First-principles data

Formula	Case	Functional	Ionization energy [eV]
tin selenide (SnSe)	two-dimensional crystal, biaxial in-plane strain ε = -0.75%	GGA-PBE	4.16
bismuth telluride (Bi2Te3)	two-dimensional crystal	GGA-PBE	5.44